Computed values

LDA predicts that a (001) slab of VMo (~12 Å slab cut parallel to the {100} planes of the cubic parent structure) has a density of states within about 0.2 eV of the Fermi level of 1.349 states/eV per atom.
BLYP gives PdAg3 (Pmmn, No. 59) a density of states within about 0.2 eV of the Fermi level of 0.260 states/eV per atom.
PBEsol gives the (100) surface of YSc2ZrSb2 (I4mm) (4.2 Å film) a density of states within about 0.2 eV of the Fermi level of 1.775 states/eV per atom.
PBEsol predicts that the (10-11) surface of BaGa2Ge2 (P-3m1) (13.4 Å film) has a density of states within about 0.2 eV of the Fermi level of 0.141 states/eV per atom.
HSE06 gives the (11-20) surface plane of TaMo6 (R-3, No. 148) (d_slab = 5.9 Å) a density of states within about 0.2 eV of the Fermi level of 0.811 states/eV per atom.
r2SCAN gives a (0001) film of Ti4In3 (about 12 Å thick ({0001} on the underlying hexagonal axes), with Zn for the outermost In) a density of states within about 0.2 eV of the Fermi level of 0.972 states/eV per atom.
r2SCAN gives SrCuIn3 (I4mm, No. 107) a density of states within about 0.2 eV of the Fermi level of 0.362 states/eV per atom.
r2SCAN gives tetragonal CrB (I41/amd) a density of states within about 0.2 eV of the Fermi level of 0.486 states/eV per atom.
r2SCAN gives Ir3CuAl4 (P4/mmm) a density of states within about 0.2 eV of the Fermi level of 0.192 states/eV per atom.
r2SCAN gives the (010) surface plane of Mg2NiGa3 (Cmcm, No. 63) (d_slab = 4.2 Å) (remark: doubtful) a density of states within about 0.2 eV of the Fermi level of 0.519 states/eV per atom.
PBEsol+SOC gives CrIr (P4/mmm, No. 123) (remark: doubtful: the cells may be in different spin or electronic states, so their differences needn't come from the stated change) a density of states within about 0.2 eV of the Fermi level of 0.954 states/eV per atom.
PBEsol gives PtPd6Ag2 (C2/m, No. 12) a density of states within about 0.2 eV of the Fermi level of 1.451 states/eV per atom, a shear modulus (Hill average) of 57.04 GPa, a Young's modulus (Hill average) of 155.5 GPa, a Poisson's ratio (Hill average) of 0.363, a longitudinal speed of sound in a polycrystal of 4.531 km/s and a transverse speed of sound in a polycrystal of 2.102 km/s.
rVV10 gives a sheet of Hf2TaSe3Te3 (Cm) (1 layer) a density of states within about 0.2 eV of the Fermi level of 0.427 states/eV per atom.
BLYP predicts that a (100) slab of W5Mo4 (roughly 9 Å in thickness, outermost W sites occupied by Ru) has a density of states within about 0.2 eV of the Fermi level of 0.816 states/eV per atom.
TM predicts that Nb4InC2P (P-6m2, No. 187) has a density of states within about 0.2 eV of the Fermi level of 0.436 states/eV per atom.
r2SCAN+D3(BJ) gives a two-dimensional crystal of TaMoS4 (Pmma, No. 51) (number of layers: 1) a density of states within about 0.2 eV of the Fermi level of 0.396 states/eV per atom.
vdW-DF3-opt2 predicts that the (101) surface plane of Sc5IrNi4 (P4/mmm, No. 123) (d_slab = 9.2 Å) has a density of states within about 0.2 eV of the Fermi level of 0.709 states/eV per atom.
vdW-DF3-opt2 predicts that Y3RhNi (P2_1/m, No. 11) has a density of states within about 0.2 eV of the Fermi level of 0.810 states/eV per atom.
PBEsol+D3(BJ) predicts that a (100) slab of AuIn8Bi2 (~8 Å thick, indexed on the ordered crystal's axes) (remark: doubtful) has a density of states within about 0.2 eV of the Fermi level of 0.612 states/eV per atom.
r2SCAN gives a (11-20) slab of Mg4PtPdGe2 (thickness: approx. 9 Å) a density of states within about 0.2 eV of the Fermi level of 0.208 states/eV per atom.
PBEsol predicts that the (11-20) surface plane of Pt2NiSi4 (R-3m, No. 166) (d_slab = 9.4 Å) has a density of states within about 0.2 eV of the Fermi level of 0.442 states/eV per atom.
optPBE-vdW gives the (010) surface plane of Zr2Ru3PdSi3 (Amm2, No. 38) (d_slab = 21.7 Å) a density of states within about 0.2 eV of the Fermi level of 0.587 states/eV per atom.
r2SCAN gives a (110) film of MnAu8Cu2 (about 8 Å thick (on the ordered crystal's own axes)) a density of states within about 0.2 eV of the Fermi level of 0.332 states/eV per atom, a spin polarisation near the Fermi level of -2.05 % and a largest spin moment on one atom of 4.399 μB.
v2-sregTM gives a (110) slab of MgScRhPd (roughly 11 Å in thickness, outermost Mg sites occupied by Li) a density of states within about 0.2 eV of the Fermi level of 0.457 states/eV per atom.